Computed values

crystal, symmetry, method, remark, result
Im-3m Li(110)/P63mc AlN(10-10) Schottky contact, -, r2SCAN+rVV10 with HSE06 band edges, this method failed a lab check: a barrier's change between two metals on one substrate, electron Schottky barrier 2.57 eV; hole Schottky barrier 3.08 eV
P6/mmm ZrB2(10-11) covered by Im-3m Na(110), -, r2SCAN+rVV10, -, W_sep 1.25 J m⁻²; minimum atom–atom distance between film and substrate 2.69 Å; Φ(Na) − Φ(ZrB2) -1.25 eV
I4/mmm In(001) on Pmn21 Cu3PSe4(110), -, r2SCAN+rVV10 with HSE06 band edges, this method failed a lab check: a barrier's change between two metals on one substrate, electron Schottky barrier 0.274 eV; hole Schottky barrier 0.797 eV
P-6m2 InSe(0001) covered by Fd-3m LaRh2(111), -, r2SCAN+rVV10, this method failed a lab check: work of separation, W_sep 1.30 J m⁻²
"P63/mmc Ru(0001) covered by P63/mmc Ta4AlC3(0001), coincidence cell 2", -, r2SCAN+rVV10, -, W_sep 5.66 J m⁻²; minimum atom–atom distance between film and substrate 2.52 Å; Φ(Ta4AlC3) − Φ(Ru) -0.214 eV
R-3m KLaS2(0001) on R-3c Al2O3(0001), -, r2SCAN+rVV10, -, W_sep 0.748 J m⁻²; minimum atom–atom distance between film and substrate 2.43 Å; interface dipole potential step ΔV -2.57 eV
"Fm-3m Cu(100) covered by Fm-3m ScSb(100), coincidence cell 3", -, r2SCAN+rVV10, -, W_sep 1.90 J m⁻²; minimum atom–atom distance between film and substrate 2.54 Å; Φ(ScSb) − Φ(Cu) -0.259 eV
Yb3Ge5 contact on Si(111), -, r2SCAN, -, interface energy per unit area 0.123 J m⁻²
Pnma TlAgTe(100)/P3221 SiO2(10-10) interface, -, r2SCAN+rVV10 with HSE06 band edges, -, valence band step from SiO2 to TlAgTe 4.15 eV; conduction band step from SiO2 to TlAgTe -2.84 eV
rhombohedral Cd3F8Na2, R-3m, r2SCAN, -, net magnetization 0.00 Bohr magnetons per atom
R-3m Bi2Se3(0001) covered by P-3m1 MgI2(0001), -, r2SCAN+rVV10, -, W_sep 0.235 J m⁻²; minimum atom–atom distance between film and substrate 4.00 Å; interface dipole potential step ΔV -0.156 eV
junction between Al0.6875Ga0.3125N and Al0.1875Ga0.8125N (substrate: GaN(0001)), -, HSE06 with spin–orbit coupling, -, conduction band step from Al0.6875Ga0.3125N to Al0.1875Ga0.8125N -0.602 eV; calculated band gap of Al0.6875Ga0.3125N 4.45 eV; calculated band gap of Al0.1875Ga0.8125N 3.57 eV
R-3m TlBiS2(10-14)/Fm-3m NaBr(100) interface, -, r2SCAN+rVV10 with HSE06 band edges, -, valence band step from NaBr to TlBiS2 2.51 eV; conduction band step from NaBr to TlBiS2 -2.43 eV
F-43m InP(110) covered by P4mm BaTiO3(100), -, r2SCAN+rVV10, -, W_sep 0.728 J m⁻²; minimum atom–atom distance between film and substrate 2.25 Å; interface dipole potential step ΔV -0.116 eV
Fm-3m Ag(111)/I-42d AgGaTe2(101) Schottky contact, -, r2SCAN+rVV10 with HSE06 band edges, this method failed a lab check: a barrier's change between two metals on one substrate, electron Schottky barrier 0.499 eV; hole Schottky barrier 0.560 eV
P4/mmm TaRu(101)/Pnnm PtO2(100) Schottky contact, -, r2SCAN+rVV10 with HSE06 band edges, this method failed a lab check: a barrier's change between two metals on one substrate, electron Schottky barrier 0.886 eV; hole Schottky barrier 1.23 eV